1. NbAs2(20-1) (C2/m) deposited on InSbS3(001) (Pnma): r2SCAN+rVV10 (remark: this method failed a lab check: work of separation) interfacial work of separation 0.42 J m⁻²
2. Cmce Ga(001) on P4/mbm Nb3Si2(111): r2SCAN+rVV10 interfacial work of separation 3.04 J m⁻², closest atomic contact across the interface 2.57 Å, contact potential across the interface 0.15 eV
3. Ir2P(100) (Fm-3m) deposited on Ru(10-10) (P63/mmc): r2SCAN+rVV10 interfacial work of separation 5.59 J m⁻², closest atomic contact across the interface 2.54 Å, contact potential across the interface 0.50 eV
4. Mn5Ge3(10-10) (P63/mcm) deposited on TiSi(110) (Pnma): r2SCAN+rVV10 interfacial work of separation 2.57 J m⁻², closest atomic contact across the interface 2.53 Å, contact potential across the interface 0.48 eV
5. Hf(0001) (P63/mmc) deposited on SrTiO3(100) (Pm-3m): r2SCAN+rVV10 (remark: this method failed a lab check: work of separation) interfacial work of separation 3.11 J m⁻²
6. Pr2O3(0001) (P-3m1) deposited on BaCu4S3(010) (Cmcm): r2SCAN+rVV10 interfacial work of separation 0.52 J m⁻², closest atomic contact across the interface 2.80 Å, dipole potential step across the interface 0.41 eV
7. TaO2(110) (P42/mnm) deposited on LaRh(010) (Cmcm): r2SCAN+rVV10 interfacial work of separation 1.84 J m⁻², closest atomic contact across the interface 2.39 Å, contact potential across the interface 0.87 eV
8. Ti2GaN(0001) (P63/mmc) deposited on Ga2Se3(010) (Cc): r2SCAN+rVV10 (remark: this method failed a lab check: work of separation) interfacial work of separation 2.68 J m⁻²
9. ThNi2(10-10) (P6/mmm) deposited on NbFeSb(110) (F-43m): r2SCAN+rVV10 (remark: this method failed a lab check: work of separation) interfacial work of separation 3.88 J m⁻²
10. Ba3As14(001) (P21/c) deposited on Ba2ZnAs2(010) (Ibam): r2SCAN+rVV10 interfacial work of separation 0.52 J m⁻², closest atomic contact across the interface 2.49 Å, dipole potential step across the interface 2.52 eV
11. PtGe(101) (Pnma) deposited on LaAlO3(110) (Pm-3m): r2SCAN+rVV10 (remark: this method failed a lab check: work of separation) interfacial work of separation 1.05 J m⁻²
12. Pnma SrCO3(001) on P63/mmc InGaO3(0001): r2SCAN+rVV10 interfacial work of separation 0.90 J m⁻², closest atomic contact across the interface 1.96 Å, dipole potential step across the interface -2.10 eV